formula, case, method, remark, result
transformation of surface-bound Ti(NH)F4 into surface-bound Ti(HF)NF3 on the nitrogen/titanium-terminated (100) face of TiN, -, rev-vdW-DF2, -, N-H distance in the transition state (breaking bond) 2.94 Å; F-H distance in the transition state (forming bond) 0.94 Å; magnitude of the transition state's imaginary frequency (rigid slab) 199 cm-1; net Bader charge on the adsorbate in the transition state -1.36 e; zero-point correction to the forward barrier -0.01 eV
InGaZnO4 quenched into the amorphous state at 270 K ps⁻¹, "Zn atom (bonded to 3 O; 2.97 Å from the defect) at interstitial H (charge +1; as a hydroxyl; nearest metals Ga at 2.5 Å, In at 2.7 Å, Zn at 3.0 Å, In at 3.2 Å and Ga at 3.6 Å)", LAK on r2SCAN geometries, such values missed their lab check; a learned potential made the glass, quadrupole coupling C_Q of ⁶⁷Zn 48.5 MHz
amorphous SiO2 with 4.1 OH/nm², "reaction O-H* + HfCl4 → O-HfCl3* + HCl at a full inhibitor layer of dichlorodimethylsilane (bound by SiMe2Cl2 + H* → SiC2H6Cl* + HCl; 2.8 per nm²), lateral cell area 1.45 nm², under 10 Pa of gas", transition-state theory on r2SCAN+rVV10, not checked against measurements; one patch of a glass that a learned potential made; the slab has a lower form; with estimated vibrations, log10 of the rate constant of desorption of the gaseous product in s⁻¹ (250 °C) 11.8; log10 of the reaction probability per collision (250 °C) -6.5
amorphous In-Zn oxide (In:Zn = 5:1), "In atom (bonded to 5 O; to 6 O without the defect; 2.61 Å from the defect) at an O vacancy holding two H (charge +2; as one H on metal and a hydroxyl; the missing O was bonded to 4 In and 1 Zn; nearest metals Zn at 2.0 Å, In at 2.3 Å, In at 2.6 Å, In at 2.7 Å and In at 2.8 Å)", HSE06 on r2SCAN geometries, "such values missed their lab check, which had only other elements; a learned potential made the glass", quadrupole coupling C_Q of ¹¹⁵In -227 MHz
free pair of neutral carbon and phosphorus atoms, "ΔE = E_pair − ΣE_atom, lowest electronic state identified", scalar-relativistic r2SCAN, not checked against measurements, interaction energy (0.07 Å apart) 11622.8 eV; interaction energy (0.1 Å apart) 6894.2 eV; interaction energy (0.125 Å apart) 4847.3 eV; interaction energy (0.15 Å apart) 3588.3 eV; interaction energy (0.2 Å apart) 2182.1 eV; interaction energy (0.25 Å apart) 1431.2 eV
gas-phase reaction MoOF4 + SiH3NHSiH3 → MoO(N(SiH3)2)F3 + HF, second reactant: a molecular model of an imide bridge; surface modeled: silicon nitride, r2SCAN-D4//ωB97X-D3(BJ) (ωB97X-V for some structures), not checked against measurements; the saddle lies below the separated products, "activation enthalpy at 298 K (from separated reactants, singlet path) 35.3 kJ/mol"
abstraction reaction IrH(CO)4 + H → Ir(CO)4 + H2 in the gas phase, -, ωB97X-D3(BJ), -, "activation entropy at 298 K and 1 bar (from separated reactants, doublet path) -83.5 J/(mol K); zero-point contribution to the activation enthalpy (from separated reactants, doublet path) -0.9 kJ/mol"
(CH3)3CN/Mo(110), supercell area of 1.75 nm², r2SCAN+rVV10//rev-vdW-DF2, not checked against measurements, "mean formation energy per adsorbate (0.6 per nm², against CH4(g), NH3(g) and H2(g)) 0.89 eV; mean formation energy per adsorbate (1.1 per nm², against CH4(g), NH3(g) and H2(g)) 0.85 eV; mean formation energy per adsorbate (1.7 per nm², against CH4(g), NH3(g) and H2(g)) 0.84 eV; mean formation energy per adsorbate (2.3 per nm², against CH4(g), NH3(g) and H2(g)) 0.83 eV; mean formation energy per adsorbate (2.9 per nm², against CH4(g), NH3(g) and H2(g)) 0.97 eV; mean formation energy per adsorbate (3.4 per nm², against CH4(g), NH3(g) and H2(g)) 1.16 eV"